First-principles data

1. NiRhAs₂Se₆ in C2: r²SCAN+rVV10 density of states within about 0.4 eV of the Fermi energy 0.458 states/eV per atom
2. Ti₂GeSi₃ in C222, substitutional Ga on the Si site (site 1 of 3), Ga doping level: 5.56%: r2SCAN density of states within about 0.4 eV of the Fermi energy 0.372 states/eV per atom
3. Ti2NBr in P-6m2, under -1% of biaxial strain in the (0001) plane (on the ordered crystal's own axes): PBE density of states within about 0.4 eV of the Fermi energy 0.585 states/eV per atom
4. Hf₄SiCN₂ in C2/m: revPBE density of states within about 0.4 eV of the Fermi energy 0.319 states/eV per atom
5. HfTi₃N₄ in Pm-3m: LDA density of states within about 0.4 eV of the Fermi energy 0.406 states/eV per atom
6. Hf₃ZrN₄ in Pm-3m, substitutional C on the N site (next to 6 Hf), C doping level: 25%: PBE (remark: doubtful) density of states within about 0.4 eV of the Fermi energy 0.273 states/eV per atom
7. Pt₄Ni₄Ge₃Si₅ in Pm, substitutional Ga on the Pt site (site 2 of 4), Ga doping level: 25%: PBEsol density of states within about 0.4 eV of the Fermi energy 0.343 states/eV per atom
8. FeAg3 in Pm-3m: PBEsol (remark: not the ground state) density of states within about 0.4 eV of the Fermi energy 1.246 states/eV per atom, spin polarization ratio near the Fermi energy -78.04 %, highest phonon frequency at q = 0 for the cell used in the calculation 190.2 cm-1, largest local spin magnetic moment μ_spin 2.978 μ_B, free-carrier plasma energy averaged over all directions 6.295 eV, ⟨ρλ⟩ (orientational average) 8.560 10⁻¹⁶ Ω m²
9. CrSi2-type TaGe₂, substitutional Zn on the Ge site, Zn doping level: 16.7%: PBEsol density of states within about 0.4 eV of the Fermi energy 0.302 states/eV per atom
10. ScTiC₂ in R-3m, substitutional Hf on the Sc site, Hf doping level: 14.3%: PBEsol density of states within about 0.4 eV of the Fermi energy 0.380 states/eV per atom
11. MoSn3S8 in R-3m: MS2 density of states within about 0.4 eV of the Fermi energy 0.453 states/eV per atom
12. Li₄CaCdGe₂ in R-3m, substitutional Sc on the Ca site, 1 out of 4: PBEsol density of states within about 0.4 eV of the Fermi energy 0.265 states/eV per atom
13. LiFeP in P4/nmm, substitutional Cu on the Fe site, 1 out of 8: BLYP density of states within about 0.4 eV of the Fermi energy 0.398 states/eV per atom
14. Co₂PtNi₃Si₆ in Pm, substitutional Pd on the Ni site (site 1 of 3), Pd doping level: 8.33%: PBE density of states within about 0.4 eV of the Fermi energy 0.280 states/eV per atom
15. ZrW₂ in Fd-3m, neutral Zr on the W site, supercell of 24 atoms: PBEsol density of states within about 0.4 eV of the Fermi energy 0.577 states/eV per atom
16. TiCuAl₄ in P4/nmm: LDA density of states within about 0.4 eV of the Fermi energy 0.706 states/eV per atom
17. ZrMoS4 in R3m: GFN1-xTB (tight binding) density of states within about 0.4 eV of the Fermi energy 0.210 states/eV per atom
18. CaNiH₃ in Pm-3m, substitutional Pb on the Ca site, 1 out of 8: PBE density of states within about 0.4 eV of the Fermi energy 0.178 states/eV per atom
19. ZrTiPd2Si4 in Pm, neutral Si vacancy (site 2 of 4), 32-atom cell: r2SCAN density of states within about 0.4 eV of the Fermi energy 0.456 states/eV per atom
20. NaCrN₂ in I-42d, neutral Na vacancy, supercell of 32 atoms: PBE density of states within about 0.4 eV of the Fermi energy 0.429 states/eV per atom, spin polarization ratio near the Fermi energy 22.08 %, total spin moment per cell 5.025 μ_B, largest local spin magnetic moment μ_spin 0.713 μ_B
21. FePdPb₄ in I422: PBE density of states within about 0.4 eV of the Fermi energy 0.751 states/eV per atom, spin polarization ratio near the Fermi energy -40.00 %, largest local spin magnetic moment μ_spin 2.563 μ_B
22. Nb3CN2 in P-6m2: PBE density of states within about 0.4 eV of the Fermi energy 0.399 states/eV per atom
23. anti-CdI2-type Ta₂C, neutral native Ta interstitial, supercell of 27 atoms: WC density of states within about 0.4 eV of the Fermi energy 0.330 states/eV per atom
24. Pb2Si3Ge5 in I-4m2, P substituting for Ge (site 1 of 3), 20% P: PBEsol density of states within about 0.4 eV of the Fermi energy 0.284 states/eV per atom